amorphous InGaZnO4 (cooled at 270 K/ps), O atom (bonded to 1 In, 1 Ga and 1 Zn at 1.84 to 2.13 Å) (the higher in coupling of 2 such), defect-free, quenched sample 5
functional: r²SCAN with semicore states
remark: such values missed their lab check; a learned potential made the glass
quadrupole coupling C_Q of ¹⁷O: 5.54 MHz

methylated amorphous SiO2 as a model for SiOCH, with 2.8 Si–CH3 nm⁻² and 1.4 OH nm⁻², reaction O-H* + MoCp2H2 → O-MoH2(C5H5)* + CpH (MoCp2H2 = bis(cyclopentadienyl)dihydridomolybdenum), 1.45 nm² cell
functional: optB88-vdW//r²SCAN+rVV10
remark: r2SCAN+rVV10 missed its lab check on barriers; one patch of a glass that a learned potential made; the slab may have a lower form
activation barrier (from the adsorbed state): 1.66 eV
transition-state energy (relative to the separated reactants): 0.61 eV

Ru(0001) carrying one adatom, reaction Ru(hfac)* + Hhfac(g) → Ru(hfac)2* + 0.5 H2(g) at the added Ru atom (originally bonded to 3 Ru), 1.57 nm² cell
functional: rev-vdW-DF2//r²SCAN+rVV10
remark: not checked against measurements; its electronic state is in doubt
reaction energy of the ligand's uptake: -2.59 eV

the reaction Mo((CH3)3CN)2Cl2* + Si* → Mo((CH3)3CN)2Cl* + SiCl* on Mo(110)
functional: rev-vdW-DF2
remark: this method puts whole depositions too far uphill
reaction energy (each species adsorbed separately): 0.70 eV

antipolar o-HfO2 (011) film (Pbca, freestanding, 8 cation layers thick), indexed on a 10.0 × 5.2 × 5.0 Å cell, bare
functional: r²SCAN+rVV10
remark: not checked against measurements
surface energy (mean of both faces): 2.19 J/m²
energy relative to the bulk monoclinic (P21/c) phase: 640.8 meV per cation
energy of the crystal that it was cut from relative to the bulk monoclinic (P21/c) phase: 24.0 meV per cation
magnitude of the difference between its faces' vacuum levels: 0.00 eV

Si(100)-(2×1):Cl with one Cl per dimer atom, reaction Cl* + PH3 → PH2* + HCl, 1.18 nm² cell
functional: optB88-vdW//r²SCAN+rVV10
remark: r2SCAN+rVV10 missed its lab check on barriers
activation barrier (from the adsorbed state): 1.00 eV
transition-state energy (relative to the separated reactants): 0.81 eV